Simulation summary

## isolated neutral Cl–Tl atom pair, lowest electronic state found, relative to the separate atoms
scalar-relativistic Hartree-Fock results
remark: not checked against measurements
interaction energy (0.7 Å apart): 666.2 eV
interaction energy (0.8 Å apart): 403.0 eV
interaction energy (0.9 Å apart): 250.2 eV

## bare GaN(10-10), surface Ga atom (bonded to 3 N, and to Cl of the adsorbate; level with the adsorbate-free surface's top heavy atom) beside reacted MoO2Cl2 (split into ClMoO2 (on Ga and N) and Cl (on Ga)), coverage 1.01 per nm²
HSE06 ΔSCF on r²SCAN+rVV10 geometries results
remark: its lab check passed, but had no case like this; its calibration, in a metal, may not carry over; other products may be lower
core-level Ga 2p3/2 binding energy (from the vacuum level of the adsorbate-free surface, calibrated to one measured line): 1122.52 eV